First-principles data

PtGe (P213) by r2SCAN -> net moment 0.00 μB per atom
As2O3 (No. 114) by HSE06+D3 -> calculated band gap 4.48 eV [observed: As2O3 (phase not stated): band gap 4.0 eV]
FePd6Au (No. 225) by r2SCAN -> density 12.34 g/cm³, energy above competing phases 46 meV/atom, cohesive energy 4.17 eV/atom, states at Fermi level 0.81 per eV per atom
Cr2ZrGeTe6 (No. 43) by HSE06 -> calculated least direct gap 0.70 eV
YMoSe3 (No. 12) by r2SCAN+rVV10 -> largest atomic moment 0.89 μB, magnetisation 0.00 T
MnBe4Al (No. 186) by r2SCAN -> bulk modulus 121 GPa
MoTcBr7 (No. 2) by r2SCAN+rVV10 -> density 4.86 g/cm³, energy above competing phases 8 meV/atom, cohesive energy 3.21 eV/atom
Sr2Cu3Co2N3 (Cmcm) by r2SCAN -> volume 14.6 Å³ per atom
Sr5PtC2S2 (No. 8) by r2SCAN -> density 4.19 g/cm³, energy above competing phases 115 meV/atom, cohesive energy 4.71 eV/atom, states at Fermi level 0.07 per eV per atom
AuSbO2 (No. 15) by r2SCAN+rVV10 -> volume 18.0 Å³ per atom
KMn3Fe2O8(OH)3 (P63/m) by r2SCAN+U -> largest atomic moment 3.98 μB, magnetisation 0.00 T, lead of parallel spins over the best other order -38.5 meV per magnetic atom
BePdF6 (P21/c) by r2SCAN -> net moment 0.00 μB per atom
BiSc2F3 (No. 2) by r2SCAN+rVV10 -> volume 16.9 Å³ per atom
Ac4Ni4PtHf4Sn3Sb2F10 (No. 156) by HSE06 -> calculated band gap 0.00 eV
GeV2O7 (No. 14) by r2SCAN+rVV10 -> energy of formation -2.24 eV per atom
Na3SbTeSe3 (No. 160) by r2SCAN+rVV10 -> shear modulus 7 GPa, Young's modulus 19 GPa
Ag2MgI4 (No. 121) by r2SCAN -> calculated band gap 2.85 eV
InNbWN4 (No. 146) by r2SCAN -> volume 20.2 Å³ per atom
Cs3AgI2 (Cmcm) by r2SCAN -> calculated band gap 0.00 eV
Cu(OH)Br (P21/c) by r2SCAN+rVV10 -> volume 13.8 Å³ per atom
YZrAsS5 (No. 4) by r2SCAN+rVV10 -> density 4.19 g/cm³, energy above competing phases 71 meV/atom, cohesive energy 5.03 eV/atom
CuHf6O13 (No. 2) by r2SCAN -> net moment 0.00 μB per atom
WFeSi (Pnma) by r2SCAN -> volume 12.9 Å³ per atom
In2C (P-1) by r2SCAN -> energy of formation 0.02 eV per atom